Computed values

rev-vdW-DF2 run on octafluorocyclobutane adsorbed on bare RuAl(110), intact molecule, surface coverage 1.00 nm^-2 (remark: the same calculation in r2SCAN+rVV10 missed its lab check) finished: ΔE_ads (negative means binding) = -0.28 eV
RPBE//rev-vdW-DF2 run on SiHBr3 on W(110) (remark: the same calculation in rev-vdW-DF2 missed its lab check; some starts fell apart, so it may be short-lived) finished: binding energy to the surface (negative if bound) = 0.40 eV, reaction energy to form it from the gases HBr, SiH4 and H2 = -1.65 eV
RPBE-D3//r2SCAN+rVV10 run on AlMe3 adsorbed on bare anatase TiO2(001), intact molecule, surface coverage 0.78 nm^-2 (remark: not checked against measurements; the real surface's reconstruction is left out; counts from the monomer, though the vapour can be largely dimers; at best metastable, as a reacted form is lower in r2SCAN+rVV10; a bond of the surface opens) finished: ΔE_ads (negative means binding) = -2.13 eV
r2SCAN+rVV10 run on atomic Cl adsorbed on Si(111), with one H on each top Si atom, adsorbate loading of 0.87 per nm² (remark: not checked against measurements; a bond of the surface opens) finished: ΔE_ads (negative means binding) = -1.58 eV, adsorption energy referenced to half a gas-phase Cl2 molecule = -0.27 eV
rev-vdW-DF2//r2SCAN+rVV10 run on dicobalt hexacarbonyl tert-butylacetylene adsorbed on fluorinated α-Al2O3(0001), with 15.3 bridging F per nm², coverage 0.73 per nm², intact (remark: not checked against measurements) finished: ΔE_ads (negative means binding) = -0.59 eV
HSE06-D3//r2SCAN+rVV10 run on SiHMe3 adsorbed on bare α-quartz SiO2(0001), closed by siloxane bridges, intact molecule, surface coverage 0.70 nm^-2 (remark: not checked against measurements) finished: ΔE_ads (negative means binding) = -0.40 eV
RPBE//rev-vdW-DF2 run on H2O on Rh(211) (remark: the same calculation in rev-vdW-DF2 missed its lab check) finished: binding energy to the surface (negative if bound) = -0.23 eV
HSE06-D3//r2SCAN+rVV10 run on N2 on AlN(0001) where each top Al atom carries either NH2 (three in four) or NH3 (one in four), intact molecule, surface coverage 1.00 nm^-2 (remark: not checked against measurements; the slab has an unscreened polarization field) finished: ΔE_ads (negative means binding) = -0.11 eV
vdW-DF2 run on Hf(NMe2)4 adsorbed on Ir(111), with a quarter layer of O in fcc hollows (2×2), intact molecule, surface coverage 0.98 nm^-2 (remark: not checked against measurements) finished: ΔE_ads (negative means binding) = -2.13 eV
RPBE-D3//r2SCAN+rVV10 run on Hf(NMe2)4 adsorbed on hydroxylated wurtzite ZnO(10-10), with 3.0 terminal OH, 3.0 bridging OH and 3.0 H2O per nm², coverage 0.75 per nm², intact (remark: not checked against measurements; at best metastable, as a reacted form is lower in r2SCAN+rVV10) finished: ΔE_ads (negative means binding) = -1.39 eV
rev-vdW-DF2//r2SCAN+rVV10 run on MoO2Cl2 adsorbed on bare rutile SnO2(110), coverage 0.78 per nm², intact (remark: not checked against measurements; partly dissociated, with a bond stretched by over 18%; depends on the slab's thickness; at best metastable, as a reacted form is lower in r2SCAN+rVV10; a bond of the surface opens) finished: ΔE_ads (negative means binding) = -1.62 eV
HSE06-D3//r2SCAN+rVV10 run on NH3 adsorbed on amorphous Si2N2O with 1.7 NH2, 3.4 OH and 3.4 NH per nm², coverage 0.85 per nm², intact (remark: not checked against measurements; one small patch, and a learned potential made the glass; the surface is metastable, as it has a lower form) finished: ΔE_ads (negative means binding) = -0.75 eV
optB88-vdW//rev-vdW-DF2 run on Ru(dmbd)(CO)3 adsorbed on Ru(0001), dmbd: 2,3-dimethylbutadiene (remark: the same calculation in rev-vdW-DF2 missed its lab check; a ligand is bound by another atom than usual; some starts fell apart, so it may be short-lived) finished: binding energy to the surface (negative if bound) = -3.63 eV, reaction energy to form it from solid ruthenium and gaseous CH4, H2O and H2 = 7.23 eV
ωB97M-V//r2SCAN+rVV10 run on O3 over fluorinated m-HfO2(001) (7.6 F_br per nm²), intact molecule, surface coverage 0.95 nm^-2 (remark: not checked against measurements; one of several forms of this termination; the surface is metastable, as it has a lower form) finished: ΔE_ads (negative means binding) = -0.57 eV
RPBE-D3//r2SCAN+rVV10 run on SiMe3(NMe2) adsorbed on bare GaN(10-10), intact molecule, surface coverage 1.01 nm^-2 (remark: not checked against measurements; at best metastable, as a reacted form is lower in r2SCAN+rVV10) finished: ΔE_ads (negative means binding) = -1.54 eV
r2SCAN+rVV10 run on SiH2Cl2 on bare beta-Mo2N(001), intact molecule, surface coverage 0.69 nm^-2 (remark: this method missed its lab check; the surface is metastable, as it has a lower form; at best metastable, as a reacted form is lower in r2SCAN+rVV10) finished: ΔE_ads (negative means binding) = -1.70 eV
RPBE//rev-vdW-DF2 run on HN(CH3)2 adsorbed on Al/Ni-terminated NiAl(110) (remark: the same calculation in rev-vdW-DF2 missed its lab check) finished: binding energy to the surface (negative if bound) = -0.39 eV, reaction energy to form it from the gases CH4, NH3 and H2 = 1.80 eV
RPBE-D3//r2SCAN+rVV10 run on octafluorocyclobutane adsorbed on a free monolayer of WSe2, intact molecule, surface coverage 0.66 nm^-2 (remark: not checked against measurements) finished: ΔE_ads (negative means binding) = -0.26 eV
r2SCAN+rVV10 run on SiMe3(NHSiMe3) adsorbed on diamond(100)-(2×1), with one H on each dimer atom, intact molecule, surface coverage 0.99 nm^-2 (remark: not checked against measurements) finished: ΔE_ads (negative means binding) = -0.57 eV
rev-vdW-DF2 run on adsorbed BH3 on Mo(110) with preadsorbed Br at 6.2 atoms/nm², surface cell area 1.12 nm² (remark: this method missed its lab check on clean surfaces) finished: binding energy to the surface (negative if bound) = -2.31 eV, change in adsorption energy relative to the clean surface (positive = weaker binding) = 0.66 eV
RPBE-D3//r2SCAN+rVV10 run on Ti(OiPr)4 adsorbed on Ge(100)-(2×1), with one H on each dimer atom, intact molecule, surface coverage 0.39 nm^-2 (remark: not checked against measurements) finished: ΔE_ads (negative means binding) = -0.73 eV
ωB97M-V//r2SCAN+rVV10 run on PH3 adsorbed on the clean GaAs(110) surface, intact molecule, surface coverage 0.74 nm^-2 (remark: the same calculation in r2SCAN+rVV10 missed its lab check) finished: ΔE_ads (negative means binding) = -0.78 eV
RPBE run on OH on clean Cu(111), intact molecule, surface coverage 1.14 nm^-2 (remark: the same calculation in r2SCAN+rVV10 missed its lab check) finished: ΔE_ads (negative means binding) = -2.63 eV
r2SCAN+rVV10 in VASP run on GeH4 adsorbed on the clean MgO(100) surface, intact molecule, surface coverage 0.71 nm^-2 (remark: not checked against measurements) finished: ΔE_ads (negative means binding) = -0.31 eV
RPBE//rev-vdW-DF2 run on Al(CH3CH(CH2)CH3)2(CH2CHCH2) adsorbed on Al/Rh-terminated RhAl(110) (remark: the same calculation in rev-vdW-DF2 missed its lab check; a bond is so stretched that an adsorbate may be little more than its pieces) finished: binding energy to the surface (negative if bound) = -0.82 eV, formation energy w.r.t. Al(s) + CH4(g) + H2(g) = 9.31 eV
vdW-DF2 run on C2H6 on θ-TaN(0001) with a full NH layer in place of the next N layer, intact molecule, surface coverage 1.12 nm^-2 (remark: not checked against measurements; an idealized termination) finished: ΔE_ads (negative means binding) = -0.23 eV
RPBE-D3//r2SCAN+rVV10 run on HNEt2 adsorbed on β-Si3N4(0001) with 6.0 NH2 and 6.0 NH per nm², intact molecule, surface coverage 0.67 nm^-2 (remark: not checked against measurements) finished: ΔE_ads (negative means binding) = -0.50 eV
RPBE-D3//r2SCAN+rVV10 run on HfCp(NMe2)3 adsorbed on 4H-SiC(0001), with one OH on each top Si atom, coverage 1.02 per nm², intact (remark: not checked against measurements; an idealized termination) finished: ΔE_ads (negative means binding) = -0.73 eV
rev-vdW-DF2 run on acetic acid adsorbed on bare TiN(111), ending in Ti, coverage 1.08 per nm², intact (remark: the same calculation in r2SCAN+rVV10 missed its lab check; the program warned about an electronic state; may include a change of the slab's magnetic state; at best metastable, as a reacted form is lower in r2SCAN+rVV10) finished: ΔE_ads (negative means binding) = -3.12 eV
r2SCAN+rVV10//rev-vdW-DF2 run on SiHF3 on the Si-terminated (10-12) surface of TaSi2 (remark: the same calculation in rev-vdW-DF2 missed its lab check; some starts fell apart, so it may be short-lived) finished: binding energy to the surface (negative if bound) = -0.27 eV, reaction energy to form it from the gases HF, SiH4 and H2 = -4.42 eV
rev-vdW-DF2 run on CO on the Si-terminated (110) surface of Mo3Si (remark: this method missed its lab check) finished: binding energy to the surface (negative if bound) = -1.69 eV, reaction energy to form it from the gases CH4, H2O and H2 = 1.07 eV
rev-vdW-DF2 run on cyclo[CH2CH2CH2CH2CHCH] adsorbed on Al-terminated γ-TiAl(110) (remark: this method missed its lab check) finished: binding energy to the surface (negative if bound) = -0.58 eV, energy of formation from CH4(g) and H2(g) = 4.65 eV